Simulation summary

niobium gallium carbide Nb5GaC2 (Immm, orthorhombic), (0 0 1)-oriented surface / DFT (r2SCAN) / surface energy 2.05 J/m²
actinium mercury sulfide Ac2HgS4 (I-42d, tetragonal) / DFT (r2SCAN) / magnetic moment 0.00 μB per atom